We ran HSE06@PBE on In2GaAlO6 [Cm] (+2.25% axial strain in the [010] direction) and found that its computed min. direct gap is 3.621 eV. When Fe4Co3Mn [P4/mmm] is calculated with GGA-PBE (remark: doubtful: it includes the strain energy of another functional's geometry), the E_f is 0.00 eV/atom. We ran LDA on TaTiN2 [P4/mmm] (+2.4% biaxial strain in the (001) plane) and found that its lowest ω_opt(Γ) (< 0 if imaginary) is 143.6 cm-1. When HfNb2N3 [P-3m1] is calculated with GGA-PBEsol, the cell volume per atom is 10.8 Å3/atom.